Calculated properties

Task: estimate the r2SCAN result for interstitial Au in the core of the full 60° dislocation of Si (#227) (Burgers vector 1/2⟨110⟩, line along ⟨110⟩, glide plane (111), core structure: glide set, with a 5/7 ring and its core atoms paired along the line, one defect per 15.4 Å of line) (remark: this method missed its lab check).
Answer: binding energy to the dislocation (positive if they attract, Fermi level 0.21 eV above the valence band) 1.91 eV and binding energy to the dislocation (positive if they attract, Fermi level 0.34 eV above the valence band) 1.91 eV

Q: What does HSE06 on r2SCAN geometries give for P_As at the perfect screw dislocation in GaAs (#216) (Burgers vector 1/2⟨110⟩, line along ⟨110⟩, core structure: glide set, reconstructed with a double period, one defect per 16.0 Å of line) (remark: the same calculation in r2SCAN missed its lab check in Si)?
A: The binding energy to the dislocation (positive if they attract, Fermi level 0.17 eV above the valence band) is 0.05 eV and the binding energy to the dislocation (positive if they attract, Fermi level 1.16 eV above the valence band) is 0.11 eV.

Q: What does HSE06 on r2SCAN geometries give for 90° Shockley partial dislocation with an Cl interstitial in Ge (#227) (Burgers vector 1/6⟨112⟩, line along ⟨110⟩, glide plane (111), core structure: glide set, with the single-period reconstruction, one defect per 16.1 Å of line) (remark: the same calculation in r2SCAN missed its lab check in Si; the clean core has a lower form, which was corrected for; the core shifts or is rebuilt, so it depends on the defects' spacing; an electronic state is unsure; may include the metastable core's own relaxation)?
A: The binding energy to the dislocation (positive if they attract, Fermi level 0.04 eV above the valence band) is 1.45 eV and the binding energy to the dislocation (positive if they attract, Fermi level 0.61 eV above the valence band) is 2.25 eV.

Q: What does r2SCAN give for Cu on In's site at the In core of the 30° Shockley partial in InP (F-43m) (Burgers vector 1/6⟨112⟩, line along ⟨110⟩, glide plane (111), core structure: glide set, with its core atoms paired along the line, one defect per 16.7 Å of line) (remark: this method missed its lab check in Si)?
A: The binding energy to the dislocation (positive if they attract, Fermi level 65% of the way up the gap, charge 0 at the core and -2 in the bulk) is 1.27 eV and the binding energy to the dislocation (positive if they attract, charge 0) is 1.90 eV.